InB3N4(11-20) slab (P3m1), 6.9 Å film by WC => E_vac − E_VBM 4.9 eV
VBaAsO6(11-20) slab (P312), 5.0 Å film by DFT-HSE06 => E_vac − E_VBM 8.8 eV
Rb2AgRhCl6 (P-3m1), (11-20) surface, 10.4 Å film by DFT (LDA) => E_vac − E_VBM 5.5 eV
HfTiSnS6 (R3), sheet, 2 layers by MS1 (remark: doubtful: the cells may differ in a second way, such as a distortion that only some of them made, so their differences needn't come from the stated change) => E_vac − E_VBM 6.8 eV
Sn2Pb3S3Se2(110) slab (I4mm), 11.8 Å film by DFT-PBEsol => E_vac − E_VBM 4.2 eV
TcKRb2O4(100) slab (I-4), 9.5 Å film by SCAN+rVV10 => E_vac − E_VBM 3.0 eV
strontium pyrophosphate(110) slab (C2/m), 17.0 Å film by r²SCAN+D3(BJ)-ATM => E_vac − E_VBM 5.7 eV
Mo3S5Te, neutral S-site vacancy (V_S) (site 4 of 5) in a sheet, 27-atom cell by DFT-HSE06 (remark: doubtful) => E_vac − E_VBM 5.6 eV